| Crystal | Case | Method | Remark | C_Q (e²qQ/h) of ⁷¹Ga [MHz] |
|---|---|---|---|---|
| amorphous InGaZnO4 | Ga atom (bonded to 4 O; 2.96 Å from the defect) at an O vacancy (charge +2; the missing O was bonded to 2 In and 1 Zn; nearest metals In at 2.2 Å, Ga at 2.4 Å, Zn at 2.7 Å, Ga at 3.0 Å and In at 3.0 Å) | LAK on r2SCAN geometries | such values missed their lab check; a learned potential made the glass | 7.2 |